First-principles data

compound; symmetry; case; method; remark; result
Si(100)-(2×1), with one H on each dimer atom; -; "etch step (*Si)2(*SiH)SiF + HF(g) + H2O(g) → (*Si)(*SiH)SiF2 + *SiH + H2O(g) (HF breaking the Si-Si back bond, with H2O as the proton's relay; biaxially strained by -2%), 1.14 nm² cell"; r2SCAN+rVV10; its k-points omit Γ, so the gap may be too wide; "slab valence band maximum (VBM) including surface states, relative to vacuum, before reaction -5.24 eV; E_LUMO (slab, before reaction, vs. vacuum) -3.62 eV; position of the slab's highest occupied electronic level after the step and loss of any gaseous product (vacuum level set to zero) -5.41 eV; slab LUMO energy vs. vacuum after reaction, with any gas-phase product removed -3.76 eV"
wurtzite Ga0.75Sc0.25N with La on 8.33% of the cation sites; -; stress-free, one quasi-random Ga32Sc12La4N48 cell, single domain; r2SCAN+rVV10; not checked against measurements; "elastic constant C11 250 GPa; elastic constant C12 137 GPa; elastic constant C13 112 GPa; elastic constant C33 225 GPa; elastic constant C44 65 GPa"
monoclinic hafnium oxide; P2₁/c, No. 14; N at an interstitial site, charge +1, C1 symmetry, local vibrational mode: the only one; RPBE at r2SCAN's lattice; its lab check passed, but had no case like this; harmonic vibrational wavenumber 840 cm⁻¹
loss of one I atom from adsorbed Al(CH₃)I₂ to the surface, forming Al(CH₃)I* and I*, on Al-terminated Al₃Ta(110); -; -; harmonic transition-state theory on rev-vdW-DF2; this method missed its lab check on barriers; "log10 of the forward rate constant in s⁻¹ at 200 °C 9.2; log10 of the forward rate constant in s⁻¹ at 300 °C 9.8; log10 of the forward rate constant in s⁻¹ at 400 °C 10.2; lg(k_rev/s⁻¹) at 300 °C, site-normalised, unit coverages 11.4; log10 of the reaction probability per gas-surface collision at 300 °C 0.0"
gas-phase reaction TeH(vinyl) → TeH + vinyl; -; -; PBE0-D3(BJ); "not checked against measurements; spin-orbit coupling is treated only roughly"; "bond strength as the dissociation enthalpy at T = 298 K 253.3 kJ/mol; reaction entropy at a temperature of 298 K and a pressure of 1 bar 140 J/(mol K)"
electron-impact cracking of TaF₂Cl₃ gas to TaF₂Cl₂⁺ + Cl + 2e⁻; -; -; CCSD(T)//ωB97X-D3(BJ); not checked against measurements; thermochemical onset at 0 K 11.37 eV
reaction of OH⁻ with Ge(OSiH₃)(SiH₃)₂-SiH₃ in water, breaking the Ge–Si bond (cluster model of native-oxide-covered SiGe); -; 3 further explicit waters, etchant at 1 mol/L, associative path; ωB97M-V/SMD//B3LYP-D4; this method missed its lab check; "G_rel of the reactant complex (RC) at 25 °C, with the infinitely separated reactants set to zero 31.5 kJ/mol; ΔG(INT1, adduct) at 25 °C relative to separated reactants 12.6 kJ/mol; ΔG(separated reactants → Int2) at 25 °C, with the bond cleaved and a new substituent on the central atom 84.6 kJ/mol; TS3 free energy referenced to the free reactants (H transfer, 25 °C) 89.8 kJ/mol; ΔG(separated reactants → product complex) at 25 °C -8.6 kJ/mol"
gaseous chlorotrimethylsilane (SiMe3Cl); -; Si atom (bonded to 3 C and Cl), isolated molecule; r2SCAN on r2SCAN+rVV10 geometries; -; "Si Bader charge (ground state) 2.82 e; Si Bader charge (core-hole state, incl. hole charge) 1.92 e"
ZnInGaO4; R3m; Rh on Ga's site; DD-RSH-CAM; "less sure for a partly filled d or f shell; the host's gap may be too wide"; "charge-state transition level (2+/1+) referenced to the VBM 0.83 eV; charge-state transition level (2+/1+) under the CBM 3.63 eV; charge-state transition level (1+/0) referenced to the VBM 1.85 eV; charge-state transition level (1+/0) under the CBM 2.61 eV; charge-state transition level (0/1−) referenced to the VBM 3.79 eV; charge-state transition level (0/1−) under the CBM 0.68 eV"
the aqueous cleavage of the Si-O bond of Si(OH)3-OGe(OH)3 (a cluster model of SiGe's oxide) by HF2⁻; -; 3 further explicit waters, etchant at 1 mol/L, associative path; ωB97M-V/C-PCM//B3LYP-D4; "this method missed its lab check; the change with temperature is unreliable"; log10 of the reaction rate per bond in 1/s from the Eyring equation at 80 °C with 1 M etchant 4.6
α-quartz germanium dioxide; -; H at an interstitial site, charge 0, spin 1/2, about C1 symmetry, nucleus: O with 2 Ge at 1.73 to 1.78 Å, 1.78 Å from the atom with the most spin; HSE06; this charge is never the stable one; "isotropic hyperfine interaction with the oxygen-17 nucleus -57.6 MHz; electron–nuclear dipolar coupling constant T for ¹⁷O (A∥ = A_iso + 2T) -6.96 MHz; ¹⁷O quadrupole coupling constant -7.47 MHz; asymmetry parameter η 0.53; ∫(ρ↑ − ρ↓) dV over the atom's Voronoi cell 0.042 electrons; atomic s spin population ρs (PAW sphere) 0.006 electrons"
gaseous GaH(NEtMe)⁻; -; singlet, anion of: (ethylmethylamido)hydridogallium; ωB97X-D3(BJ); -; "center–ligand internuclear distance R(Ga–H) 1.718 Å; Ga–N interatomic distance 1.946 Å; ∠H–Ga–N 94 degrees"